Computed values

According to r2SCAN meta-GGA, Al2Cu3La [Cmmm] has an interband ε2 (0.5 eV) of 50, an interband ε2 (0.75 eV) of 39, an interband ε2 (1 eV) of 25, an interband ε2 (1.25 eV) of 20, an interband ε2 (1.5 eV) of 19 and an interband ε2 (2 eV) of 18. At the r2SCAN meta-GGA level, RuSc3Si3 [Pnma] shows an interband ε2 (0.5 eV) of 54, an interband ε2 (0.75 eV) of 41, an interband ε2 (1 eV) of 28, an interband ε2 (1.25 eV) of 25, an interband ε2 (1.5 eV) of 19 and an interband ε2 (2 eV) of 18. At the r2SCAN meta-GGA level, IrRhLa2As2O2 [P-4m2] shows an interband ε2 (0.5 eV) of 7.1, an interband ε2 (0.75 eV) of 5.8, an interband ε2 (1 eV) of 6.3, an interband ε2 (1.25 eV) of 6.0, an interband ε2 (1.5 eV) of 5.6 and an interband ε2 (2 eV) of 5.1. At the r2SCAN+rVV10 level, Sr2AgBi [P4/mmm] shows an interband ε2 (3 eV) of 7.5 and an interband ε2 (5 eV) of 5.0. According to r2SCAN meta-GGA, ScCoRuAl [F-43m] has an interband ε2 (3 eV) of 11 and an interband ε2 (5 eV) of 13. According to r2SCAN+rVV10, VNbSe4 [P-6m2] has an interband ε2 (3 eV) of 11 and an interband ε2 (5 eV) of 10. At the r2SCAN meta-GGA level, PtAgBr2F4 [C2/m] shows an interband ε2 (0.5 eV) of 10, an interband ε2 (0.75 eV) of 2.8, an interband ε2 (1 eV) of 0.52, an interband ε2 (1.25 eV) of 0.25, an interband ε2 (1.5 eV) of 1.2 and an interband ε2 (2 eV) of 2.7. According to r2SCAN meta-GGA, AcC2 [I4/mmm] has an interband ε2 (0.5 eV) of 9.8, an interband ε2 (0.75 eV) of 5.1, an interband ε2 (1 eV) of 2.0, an interband ε2 (1.25 eV) of 1.2, an interband ε2 (1.5 eV) of 0.78 and an interband ε2 (2 eV) of 0.47. At the r2SCAN meta-GGA level, InZnHf4C2 [P-6m2] shows an interband ε2 (3 eV) of 12 and an interband ε2 (5 eV) of 8.2. According to r2SCAN+rVV10, BaGaBi [P63mc] has an interband ε2 (3 eV) of 18 and an interband ε2 (5 eV) of 6.5. According to r2SCAN meta-GGA, Sc5HfAs6 [C2/m] has an interband ε2 (3 eV) of 12 and an interband ε2 (5 eV) of 9.9. According to r2SCAN meta-GGA, AuZrSc [Pnma] has an interband ε2 (3 eV) of 14 and an interband ε2 (5 eV) of 4.6.